crystal  space group  method  result  measured
ScCu  Pnma  DFT-r2SCAN  crystal density 5.11 g/cm^3; energy relative to competing phases 26 meV/atom; E$_{coh}$ per atom 4.21 eV per atom; Fermi-level density of states 0.76 per eV per atom  -
Sr2Y2As3  R-3m  optB86b-vdW  crystal density 4.43 g/cm^3; energy relative to competing phases 86 meV/atom; Fermi-level density of states 0.34 per eV per atom  -
FeCo2Pt  P4/mmm  DFT-r2SCAN  crystal density 12.30 g/cm^3; energy relative to competing phases 49 meV/atom; E$_{coh}$ per atom 5.11 eV per atom; Fermi-level density of states 0.72 per eV per atom  -
Tl$_2$HfO$_3$  P2$_1$/m  DFT-r2SCAN  crystal density 7.84 g/cm^3; energy relative to competing phases 55 meV/atom; E$_{coh}$ per atom 5.35 eV per atom  -
Zr$_9$Ta$_3$Pd$_{32}$Al$_{14}$  R3m  DFT-r2SCAN  crystal density 9.27 g/cm^3; energy relative to competing phases 44 meV/atom; E$_{coh}$ per atom 5.22 eV per atom; Fermi-level density of states 0.42 per eV per atom  -
copper(I) selenide (Cu$_2$Se)  P$\bar{3}$m1  DFT-r2SCAN  crystal density 6.69 g/cm^3; energy relative to competing phases 53 meV/atom; E$_{coh}$ per atom 3.55 eV per atom  Cu2Se (phase not stated): density 6.8 g/cm³, cohesive energy 3.34 eV per atom (heats of formation)
sodium peroxide (Na$_2$O$_2$)  P$\bar{6}$2m  DFT-PBEsol  crystal density 2.64 g/cm^3; energy relative to competing phases -60 meV/atom  density 2.6 g/cm³ (hexagonal)
ordered Cs$_2$NiTe$_{2.5}$S$_{0.5}$  P1  r2SCAN+rVV10  crystal density 5.06 g/cm^3; energy relative to competing phases 62 meV/atom; E$_{coh}$ per atom 3.18 eV per atom  -
Ba$_2$Nd$_2$Mg$_2$H  I$\bar{4}$  r2SCAN+rVV10  crystal density 4.30 g/cm^3; energy relative to competing phases 75 meV/atom; Fermi-level density of states 0.85 per eV per atom  -
Ta$_{29}$AsN$_{50}$  Cm  DFT-r2SCAN  crystal density 9.79 g/cm^3; energy relative to competing phases 56 meV/atom; E$_{coh}$ per atom 7.09 eV per atom  -
BaAl2Si2O8  P21/c  DFT-r2SCAN  crystal density 3.33 g/cm^3; energy relative to competing phases -51 meV/atom; E$_{coh}$ per atom 6.45 eV per atom  density 3.34 g/cm³ (paracelsian, 298 K, X-ray diffraction)
CsCa$_8$Ga$_9$Ta$_2$Si$_6$TeO$_{42}$  C2  r2SCANh  crystal density 4.62 g/cm^3; energy relative to competing phases 22 meV/atom  -